| Crystal | System | Method | Remark | Minimum Ti-Ni distance [Å] | Minimum Ti-Al distance [Å] | Ti solute Bader net charge [e] | Expansion normal to the boundary relative to the clean boundary [Å] |
|---|---|---|---|---|---|---|---|
| Σ9 (221) symmetric tilt grain boundary about the [11̄0] axis in CsCl-type NiAl with Ti in place of Al | 1.35 solute atoms per nm² | r2SCAN meta-GGA | a lower structure may exist | 2.45 | 2.69 | 1.36 | 0.00 |